First-principles data

1. isolated GeO2(001) slab of 2 cation planes built from the α-PbO2-like Pbcn phase, indexed on a 4.3 × 5.3 × 4.8 Å cell, bare: PBEsol on r2SCAN+rVV10 geometries (remark: not checked against measurements) energy of the crystal that it was cut from relative to the bulk rutile (P42/mnm) phase 98.0 meV per cation
2. reaction CHNC(CH3)NC* + O* → CNC(CH3)NC* + OH* on the Ru(0001) surface: RPBE//rev-vdW-DF2 activation barrier from the separately adsorbed reactants 1.84 eV
3. a-InGaZnO (In:Ga:Zn = 2:1:1), In atom (bonded to 6 O; 2.63 Å from the defect) at interstitial H (charge -1; as a hydroxyl; nearest metals In at 2.4 Å, In at 2.6 Å, Zn at 2.6 Å, In at 2.6 Å and In at 3.3 Å): HSE06 on r2SCAN geometries (remark: such values missed their lab check, which had only other elements; a learned potential made the glass; it may ionize in a larger cell; metals trap two of the electrons, and in HSE06 such forms are almost never as stable as charge +1) quadrupole coupling C_Q of ¹¹⁵In 221 MHz
4. single adatom of Ru on W(110) with one quarter of its top-layer sites taken by Sn: transition-state theory on PBEsol with r2SCAN+rVV10's prefactor (remark: not checked against measurements; the added element's arrangement is assumed; the prefactor is assumed, and may be tenfold off) rate per path of exchange with a surface atom (25 °C) 9.8e-19 s⁻¹, rate per path of exchange with a surface atom (100 °C) 1.1e-12 s⁻¹, rate per path of exchange with a surface atom (250 °C) 9e-06 s⁻¹, rate per path of exchange with a surface atom (400 °C) 0.060 s⁻¹
5. amorphous HfO2 with 6.7 OH per nm², reaction HfCl4 → HfCl3* + Cl* at a full inhibitor layer of trimethoxy(propyl)silane (bound by Si(nPr)(OMe)3 + H* → SiC5H13O2* + CH4O; 2.5 per nm²), 1.19 nm² cell, gas at 10 Pa: transition-state theory on optB88-vdW//r2SCAN+rVV10 (remark: not checked against measurements; from a constrained structure, not a true saddle; in the adsorbed product the ligand only bridges to the surface; one patch of a glass that a learned potential made; the top may be a constrained point on the way into the layer; with estimated vibrations) log10 of the reverse rate constant in s⁻¹ (250 °C) 5.1
6. HfZrO4 (space group #7), point defect C_O, polar orthorhombic phase, Hf and Zr in alternate (001) planes, charge -2, at a 4-fold site of O, C1 symmetry, local vibrational mode: the only one: r²SCAN (remark: its lab check passed, but had no case like this) harmonic wavenumber 848 cm-1, harmonic wavenumber (¹³C in place of ¹²C at the defect's C) 822 cm-1
7. a-InGaZnO (In:Ga:Zn = 3:2:1), metal atom (of those within 4 Å) whose 1s level changes most at interstitial H (charge +1): LAK on r2SCAN geometries (remark: such values missed their lab check, which had only other elements; a learned potential made the glass; some sites include a lasting rearrangement of the glass) size of the quadrupole coupling C_Q of ¹¹⁵In (mean over 4 sites where that is In) 276 MHz, size of the quadrupole coupling C_Q of ¹¹⁵In (lowest of 4 sites where that is In) 106 MHz, size of the quadrupole coupling C_Q of ¹¹⁵In (highest of 4 sites where that is In) 363 MHz, scatter (1σ) of the size of the quadrupole coupling C_Q of ¹¹⁵In (over 4 sites where that is In) 117 MHz
8. alpha-Al2O3, Ga_Al–O_i center, charge 0, atom: O with 1 O at 1.46 Å and 2 Al at 1.84 to 1.91 Å, part of the defect: PBEsol ΔSCF on r2SCAN geometries (remark: such values missed their lab check) core-level O 1s binding-energy shift (relative to the perfect crystal) 1.33 eV